Within ωB97M-V/SMD//B3LYP-D4 with 12 explicit outer waters, the acid–base equilibrium [Ni(C₃H₄N₂)(H₂O)₅]²⁺ ⇌ H⁺ + [Ni(C₃H₄N₂)(OH)(H₂O)₄]⁺ in aqueous medium (ligand, in any protonation state: imidazole) (remark: this method missed its lab check; the method's mean absolute error on like measurements is 1.6 log units) is found to have an acidity constant pK_a at 25 °C of 8.3 and a standard-state reaction Gibbs free energy (25 °C) of 47.6 kJ mol⁻¹. the transition state of the gas-phase reaction CH3C(O)OH + cyclo[NHSiH2NHSiH2] → CH3C(O)OSiH2NHSiH2NH2 (singlet path; second reactant: a molecular model of a silazane ring of two Si; surface modeled: silicon nitride) was studied in ωB97X-D3(BJ), where its unsigned imaginary frequency νi equals 872 cm⁻¹ and its Hirshfeld fragment charge (first reactant) equals -0.03 e. trimethylsiloxy-functionalized α-cristobalite SiO₂(101) (2.4 OSiMe3 and 2.4 OH per nm²) with adsorbed NO (coverage 0.61 per nm², intact) was studied in r²SCAN+rVV10 (remark: one of several forms of this termination; at best metastable, as a reacted form is lower in r2SCAN+rVV10), where its net atoms-in-molecules (Bader) charge on the adsorbate equals 0.00 e, its VL shift upon adsorption equals 0.00 eV and its adsorbate magnetic moment, Hirshfeld spin analysis, magnitude equals 0.96 μ_B. Within HSE06, a vacancy–hydrogen defect pair (Va_{B}–Hᵢ) in c-boron nitride (in its lowest form at each charge) (remark: not checked against measurements) is found to have a hydrostatic strain-induced shift in formation energy for charge state q = 0 at ΔV/V = -1.5% of 81 meV, a hydrostatic strain-induced shift in formation energy for charge state q = 0 at ΔV/V = +1.5% of -88 meV, a ΔEf at -2% biaxial strain in the (001) plane, lowest-energy defect orientation, q = 0 of 122 meV, a ΔEf at +2% biaxial strain in the (001) plane, lowest-energy defect orientation, q = 0 of -221 meV, a strain-induced shift in formation energy for the lowest-energy defect orientation, uniaxial stress along [110], -1% strain, q = 0 of 19 meV and a strain-induced shift in formation energy for the lowest-energy defect orientation, uniaxial stress along [110], +1% strain, q = 0 of -65 meV. Within CCSD(T)//ωB97X-D3(BJ), the OsCl₃ + O⁺ + 2e⁻ channel in the electron ionization of gas-phase OsOCl₃ (remark: not checked against measurements; some of this molecule's thresholds have a large triples correction) is found to have an Eth (thermochemical, 0 K) of 18.65 eV. A carbon–nitrogen defect pair (C_{Al}–N_{O}) in alpha-alumina (space group R3̄c, No. 167) (charge -1, spin 1/2, about C1 symmetry, nucleus: Al with 6 O at 1.75 to 2.13 Å, 3.12 Å from the atom with the most spin) was studied in HSE06 (remark: this charge is never the stable one; the sign means little, as η is near 1), where its quadrupole coupling constant CQ(²⁷Al) equals -8.07 MHz and its quadrupole asymmetry parameter equals 0.95. Within PBEsol, PbTaS₂ (space group P6₃/mmc, No. 194) (r2SCAN structure) is found to have an average carrier speed at the Fermi level of 8.67 ×10⁵ m/s. substitutional hydrogen on an oxygen site, H_O, in amorphous indium gallium zinc oxide (In:Ga:Zn = 4:2:3) (mean over sites) was studied in DD-PBE0 (remark: a learned potential made the glass; not checked against measurements; leaves out levels buried in the valence band, so may be too shallow; some of its traps are shallow in r2SCAN, and may ionise in a larger cell), where its position of the filled Kohn-Sham defect state relative to the CBM, q = -1 equals -1.56 eV. Lu₂Zn₁₇ (space group R3̄m, No. 166) (r2SCAN structure) was studied in r2SCAN, where its ρ₀λ product along a (constant mean free path approximation) equals 19.4 ×10⁻¹⁶ Ω m², its ρλ along the c axis at constant λ equals 18.3 ×10⁻¹⁶ Ω m² and its ρ×λ figure of merit (constant mean free path, from the isotropic average of the conductivity tensor) equals 19.0 ×10⁻¹⁶ Ω m². Within r²SCAN on r²SCAN+rVV10 geometries, a Hf atom (in Cl3Hf; bonded to 3 Cl, and to 2 Co of the surface) of the adsorbed product of the step HfCl4 → HfCl3* + Cl* on bare Co(0001) (coverage 1.19 per nm²) (remark: the product may have lower forms) is found to have a Bader charge on Hf in the ground state of 2.00 e, a net Bader charge of the core-ionized hafnium atom, core-hole charge included of 1.68 e, a Hf atomic spin moment (ground state) of -0.30 μ_B, a spin moment on the hafnium atom in the core-hole final state of -0.41 μ_B and a Bader electrons gained by the adsorbate upon core-hole creation (overestimates the charge transfer) of 1.12. Within LAK, a Ru vacancy in a stack of amorphous Al2O3 between Ru(0001) electrodes (in the electrode's outer plane at interface 1, at a site bonded to 1 O + 9 Ru, 10.5×10¹³ per cm²) (remark: one site in one model; includes a wider rearrangement of the stack; far spins add noise; not checked against measurements) is found to have a formation energy at the electrode's Fermi level (against hcp Ru) of 1.13 eV. Within r2SCAN, a Si dangling bond (backed by two Si and one Ge, a centre of the Pb family) near the interface of SiO₂ on biaxially strained Si₀.₇₅Ge₀.₂₅(001) (in-plane lattice constant of Si) (0.9 Å into the Si0.75Ge0.25 from interface 1, total charge +1, reaction: Si-H → bare Si + H in a nearby bond) (remark: one path at one site in one model; more than one step, with one saddle converged; the same calculation in HSE06 missed its lab check) is found to have an energy of the transition state relative to the neutral passivated site alone and a hole at the valence edge of Si0.75Ge0.25 of 2.77 eV. the aqueous equilibrium [GeF3(OH)2]⁻ + HF ⇌ [GeF4(OH)(H2O)]⁻ was studied in PBE0-D3(BJ)/SMD//B3LYP-D4 with 12 explicit outer waters (remark: not checked against measurements, and ωB97M-V/SMD's mean absolute error on binding constants is 1.8 log units), where its logarithmic equilibrium constant log K at 25 °C equals 3.2. atomic Cl adsorbed on amorphous HfO2 with 6.7 F per nm² (coverage 0.84 per nm²) was studied in r²SCAN+rVV10 (remark: one small patch, and a learned potential made the glass; the surface is metastable, as it has a lower form), where its min. d(Cl–Hf), adsorbate Cl to surface Hf equals 2.43 Å. An oxygen self-interstitial (Oᵢ) in C-type yttrium oxide (charge -2, atom: O with 4 Y at 2.22 Å and 6 O at 2.63 to 2.68 Å, part of the defect) was studied in HSE06 ΔSCF on r²SCAN geometries (remark: such values missed their lab check), where its O 1s core-level shift relative to the perfect crystal equals -1.50 eV. Within rev-vdW-DF2 with HSE06 band edges, silicon substituting for oxygen (Si_{O}) in rhombohedral lithium niobate (space group R3c, No. 161) (with the pure elements as reservoirs) (remark: an unsure finite-size correction; not checked against measurements) is found to have a defect formation energy with EF halfway between the VBM and CBM of -1.20 eV and an energetically most favorable charge state, Fermi level halfway between VBM and CBM of 6 e. H₂ adsorbed on Si(100)-(2×1) with one NH₂ and one H per dimer, all NH₂ on the same side of the row (coverage 0.85 per nm², intact) was studied in HSE06-D3//r²SCAN+rVV10 (remark: not checked against measurements), where its adsorption energy (negative if bound) equals -0.09 eV. adsorbed CH₂CCH₂ on Al-terminated θ-CuAl₂(001) was studied in optB88-vdW//rev-vdW-DF2 (remark: the same calculation in rev-vdW-DF2 missed its lab check), where its adsorption energy E_ads (negative = bound) equals -2.19 eV and its formation energy w.r.t. CH₄(g) + H₂(g) equals 2.45 eV. Within r²SCAN+rVV10, Al₀.₈₃Sc₀.₁₇N, layered hexagonal, buckling suppressed by constraint, Y dopant on 12.5% of cation sites (stress-free, one quasi-random Al34Sc8Y6N48 cell) (remark: the same calculation in HSE06 missed its lab check) is found to have a theoretical bandgap (counting any defect levels) of 2.10 eV. A surface Co atom (bonded to 7 Si, and to Cl of the adsorbate; 0.5 Å below the adsorbate-free surface's top heavy atom) beside reacted HfCl4 (split into Cl3Hf (on Co and Si) and Cl (on Co and Si)) on bare CoSi2(111), ending in a Si-Co-Si trilayer (coverage 0.91 per nm²) was studied in r²SCAN+rVV10 (remark: other products may be lower), where its smallest bonded Co–Si distance equals 2.31 Å, its longest Co–Si bond length equals 2.39 Å and its cobalt–chlorine bond distance to the adsorbate equals 2.42 Å. Within r²SCAN+rVV10//rev-vdW-DF2, the reaction Mo((CH3)3CN)2N* → Mo((CH3)3CN)2* + N* on Mo/N-terminated β-Mo2N(001) (remark: the same calculation in rev-vdW-DF2 missed its lab check; the program warned about an electronic state) is found to have an activation barrier relative to the adsorbed reactant of 0.81 eV. Within HISS, oxygen vacancy with 2 incorporated hydrogen atoms near the interface of amorphous Al₂O₃ on amorphous InGa₃Zn₂O₈ (1.2 Å into the amorphous Al2O3 from interface 1) (remark: one site in one model; a nearby site is lower; a lower state of another sort isn't counted; includes a wider rearrangement of the stack; a lower structure may be missing; not checked against measurements) is found to have a passivation energy gain relative to 2 free H atoms (positive = bound), for charge +2 both with and without the added atoms of 5.26 eV. Within ωB97M-V//ωB97X-D3(BJ), the gas-phase dissociation SeCl(SMe)⁺ → Se(SMe)⁺ + Cl (remark: not checked against measurements) is found to have a dissociation energy (T = 0 K) of 2.28 eV. w-GaN:Sc with Sc at 41.7% of cation sites ((0001) film at +3% biaxial strain, one quasi-random Ga28Sc20N48 cell, uniform polarization reversal through the layered hexagonal structure) was studied in LDA, where its spontaneous polarisation along c, taken as half the switched charge equals 89.3 μC/cm2. A Ga atom (neighbours O at 1.82, 1.88 and 1.89 Å; nearest metal Zn at 3.05 Å; 1.66 Å from the defect) with the most spin in its sphere at an O vacancy (charge +1; the missing O was bonded to 2 Ga and 1 Zn; nearest metals Ga at 1.7 Å, Zn at 2.9 Å, Ga at 3.0 Å, Ga at 3.1 Å and Ga at 3.3 Å) in amorphous In-Ga-Zn oxide (In:Ga:Zn = 1:3:2) was studied in r2SCAN (remark: not checked against measurements; a learned potential made the glass; this method's Ga and In couplings were 30 to 70% too small in two measured radicals; the isotropic part lacks core polarization; this form is never the stable one in HSE06), where its isotropic hyperfine coupling a_iso of gallium-69 equals 2949 MHz, its smallest-magnitude principal value of the ⁶⁹Ga hyperfine tensor equals 2870 MHz, its gallium-69 principal hyperfine parameter A of intermediate magnitude equals 2872 MHz and its ⁶⁹Ga hyperfine principal value (largest in magnitude) equals 3105 MHz. tellurium-doped 4H-SiC (P6_3mc) with [Te_Si] = 7.6×10²⁰ cm⁻³ (1.56% of that sublattice) (periodic array of neutral dopants, site beside 4 C (hexagonal), at the undoped r2SCAN lattice, site symmetry 3m, no spin-orbit coupling) was studied in LAK on r²SCAN geometries (remark: not checked against measurements; another form is close in energy, and other methods may prefer it), where its dopant-induced shift of the lowest CBM sublevel equals -1.260 eV, its spectral weight (split conduction band edge, lowest level) equals 9 %, its energy of the second-lowest split conduction-band-edge level in the doped crystal relative to the undoped edge equals -0.042 eV, its spectral weight of the second-lowest CBM-derived level equals 65 %, its doping-induced conduction band edge shift ΔEc for the third split level from the bottom equals 0.046 eV and its spectral weight of the third-lowest level into which the conduction band edge splits equals 19 %. Within harmonic transition-state theory on RPBE//rev-vdW-DF2, the reaction Rh(CH2CHCH2)2(CH2CHCH)* → Rh(CH2CHCH2)2* + CH2CHCH* on Rh(211) (remark: the saddle is mainly another motion than the bond's breaking) is found to have a decadic logarithm of the forward rate coefficient in s⁻¹ at 200 °C of 12.2, a decadic logarithm of the forward rate coefficient in s⁻¹ at 300 °C of 12.4, a decadic logarithm of the forward rate coefficient in s⁻¹ at 400 °C of 12.5 and a log10 kb (s⁻¹ per site, unit coverages) at 300 °C of 7.3. adsorbed CO on Al/Ir-terminated IrAl(110) was studied in rev-vdW-DF2 (remark: this method missed its lab check), where its adsorption energy E_ads (negative = bound) equals -2.19 eV and its energy of formation from CH₄(g), H₂O(g) and H₂(g) equals 0.56 eV. Within r²SCAN ΔSCF, the O atom (of those within 4 Å) whose 1s level changes most at an O vacancy (charge +2) in amorphous Ga-Zn oxide (Ga:Zn = 1:5) (remark: not checked against measurements; a learned potential made the glass; some sites include a lasting rearrangement of the glass) is found to have a 1σ of the O 1s CLS (N = 8 sites) of 0.64 eV. Within r²SCAN+rVV10, polar o-ZrO₂ with 6.25% of the cations replaced by Al and 1.56% of the O sites left vacant as compensation ((001) film at -1% biaxial strain, one quasi-random Zr30Al2O63 cell) is found to have a mean BEC of Al of 3.38 e, a mean BEC of Zr of 5.33 e and a mean BEC of O of -2.64 e. Within LDA, Ruddlesden-Popper Sr3Zr2O7 (stress-free, space group Cmc21, the ideal Ruddlesden-Popper cell's axes a ≤ b) (remark: the same calculation in r2SCAN+rVV10 missed its lab check) is found to have a soft-mode frequency along the a axis of 144 cm⁻¹, a soft TO mode frequency for E ∥ b of 144 cm⁻¹, a soft-mode frequency (E ∥ c) of 159 cm⁻¹, a soft-mode fraction of the ionic dielectric constant along a of 0.16, a relative contribution of the soft mode to the lattice dielectric constant along b of 0.16 and a soft-mode fraction of the ionic dielectric constant along c of 0.16. Within PBEsol, wurtzite AlN with In on 16.7% of the cation sites, with the dopants confined to every second basal plane (stress-free, Al40In8N48 cell) is found to have an ε11^S (static, ⊥ c) of 8.99 and a static dielectric constant along c at fixed strain of 10.28.